DFT results

Within HSE06-D3//r²SCAN+rVV10, RuCp2 adsorbed on fluorinated monoclinic HfO2(001), with 7.6 bridging F per nm² (coverage 0.95 per nm², intact) (remark: not checked against measurements; one of several forms of this termination; the surface is metastable, as it has a lower form) is found to have an adsorption energy (negative if bound) of -0.84 eV.

Within rev-vdW-DF2//r²SCAN+rVV10, acetone adsorbed on amorphous SiO2 with 4.1 F per nm² (coverage 0.69 per nm², intact) (remark: not checked against measurements; one small patch, and a learned potential made the glass; the surface is metastable, as it has a lower form; at best metastable, as a reacted form is lower in r2SCAN+rVV10) is found to have an adsorption energy (negative if bound) of -0.54 eV.

Al(NMe2)3 adsorbed on Si0.5Ge0.5(100)-(2×1), with one H on each dimer atom (coverage 0.82 per nm², intact) was studied in ωB97M-V//r²SCAN+rVV10 (remark: not checked against measurements; one random arrangement of the alloy; counts from the monomer, though the vapour can be largely dimers; at best metastable, as a reacted form is lower in r2SCAN+rVV10), where its adsorption energy (negative if bound) equals -0.73 eV.

Within RPA@PBEsol//r²SCAN+rVV10, MeOH adsorbed on bare Si(100), with buckled dimers (p(2×2)) (coverage 0.85 per nm², intact) (remark: the same calculation in CCSD(T)-corrected RPA+rSE missed its lab check) is found to have an adsorption energy (negative if bound) of -1.02 eV.

Within rev-vdW-DF2, dimethylaluminum chloride on clean Ti(0001) (coverage 0.84 per nm², intact) (remark: the same calculation in r2SCAN+rVV10 missed its lab check; the program warned about an electronic state; counts from the monomer, though the vapour can be largely dimers; at best metastable, as a reacted form is lower in r2SCAN+rVV10) is found to have an adsorption energy (negative if bound) of -2.37 eV.

Within HSE06-D3//r²SCAN+rVV10, benzene adsorbed on amorphous Al2O3 with 7.2 OH per nm² (coverage 0.90 per nm², intact) (remark: not checked against measurements; one small patch, and a learned potential made the glass; the surface is metastable, as it has a lower form) is found to have an adsorption energy (negative if bound) of -0.80 eV.

Within rev-vdW-DF2, MeOH adsorbed on Ru(0001), with a full layer of H in fcc hollows (coverage 0.99 per nm², intact) (remark: not checked against measurements) is found to have an adsorption energy (negative if bound) of -0.25 eV.

Within RPBE-D3//r²SCAN+rVV10, acetic acid adsorbed on chlorinated rutile TiO2(110), with 2.6 terminal Cl and 2.6 bridging Cl per nm² (coverage 0.87 per nm², intact) (remark: not checked against measurements; depends on the slab's thickness) is found to have an adsorption energy (negative if bound) of -1.10 eV.

CH3 on F/Mo(110) at an F precoverage of 7.1 atoms/nm² (1.12 nm² cell) was studied in rev-vdW-DF2 (remark: this method missed its lab check on clean surfaces; the layer rearranges into a higher form than its reference, and a lower one may exist), where its adsorption energy (negative if bound) equals -2.23 eV and its change in adsorption energy from the clean surface (positive if weaker) equals 0.45 eV.

Within r²SCAN+rVV10, CF2 adsorbed on hydroxylated bixbyite In2O3(111), with 3.4 bridging OH per nm² (coverage 0.56 per nm², intact) (remark: not checked against measurements; electrons probably enter the slab's conduction band, so it's sensitive to the cell and method; a lower structure may have been missed; a bond of the surface opens) is found to have an adsorption energy (negative if bound) of -2.38 eV.

MgCp2 adsorbed on a free sheet of graphene (coverage 0.77 per nm², intact) was studied in RPBE-D3//r²SCAN+rVV10 (remark: not checked against measurements), where its adsorption energy (negative if bound) equals -0.47 eV.

Cu(acac)2 adsorbed on Al-terminated θ-CuAl2(001) precovered with 2.7 C2H5 per nm² (1.83 nm² cell, acac: acetylacetonate) was studied in rev-vdW-DF2 (remark: this method missed its lab check on clean surfaces; the surface itself rearranges; a bond is so stretched that an adsorbate may be little more than its pieces; it may split as it lands), where its adsorption energy (negative if bound) equals -4.43 eV and its change in adsorption energy from the clean surface (positive if weaker) equals -0.01 eV.

Within HSE06-D3//r²SCAN+rVV10, adsorbed SiHCl3 on β-Si3N4(0001) with surface densities of 6.0 nm⁻² OH and 6.0 nm⁻² NH (coverage 0.67 per nm², intact) (remark: not checked against measurements; the surface is metastable, as it has a lower form) is found to have an adsorption energy (negative if bound) of -0.54 eV.

Within optB88-vdW//rev-vdW-DF2, SiCl4 adsorbed on the Si-terminated Mo5Si3(110) surface (remark: the same calculation in rev-vdW-DF2 missed its lab check) is found to have an adsorption energy (negative if bound) of -0.51 eV and a formation energy (against HCl(g), SiH4(g) and H2(g)) of -3.77 eV.

tmeda adsorbed on Ni/Si-terminated NiSi(010) (axes b < a < c) (tmeda: tetramethylethylenediamine) was studied in rev-vdW-DF2 (remark: this method missed its lab check), where its adsorption energy (negative if bound) equals -1.53 eV and its formation energy (against CH4(g), NH3(g) and H2(g)) equals 4.21 eV.

Within r²SCAN+rVV10, AlMe2Cl adsorbed on bare CoSi2(111), ending in a Si-Co-Si trilayer (coverage 0.91 per nm², intact) (remark: not checked against measurements; counts from the monomer, though the vapour can be largely dimers; at best metastable, as a reacted form is lower in r2SCAN+rVV10) is found to have an adsorption energy (negative if bound) of -1.40 eV.

Within RPBE, N2H4 adsorbed at the bare (100) face of cubic TaN, distorted (coverage 0.65 per nm², intact) (remark: the same calculation in r2SCAN+rVV10 missed its lab check; the thin slab distorts; the surface is metastable, as it has a lower form) is found to have an adsorption energy (negative if bound) of -0.82 eV.

Within rev-vdW-DF2//r²SCAN+rVV10, SiH2(NMe2)2 adsorbed on a free monolayer of MoS2 (coverage 0.72 per nm², intact) (remark: not checked against measurements) is found to have an adsorption energy (negative if bound) of -0.47 eV.

Within rev-vdW-DF2//r²SCAN+rVV10, O3 adsorbed on a bare GaN(10-10) slab (coverage 1.01 per nm², intact) (remark: not checked against measurements; at best metastable, as a reacted form is lower in r2SCAN+rVV10) is found to have an adsorption energy (negative if bound) of -2.35 eV.

Within RPA@PBEsol//r²SCAN+rVV10, H2O adsorbed on TiN(111), with a full layer of O in the places of the next N (coverage 1.08 per nm², intact) (remark: not checked against measurements; an idealized termination) is found to have an adsorption energy (negative if bound) of -0.13 eV.

CH3CH2CH3/C49-TiSi2(021) (Si-terminated, a < c < b) was studied in rev-vdW-DF2 (remark: this method missed its lab check), where its adsorption energy (negative if bound) equals -0.28 eV and its formation energy (against CH4(g) and H2(g)) equals 1.05 eV.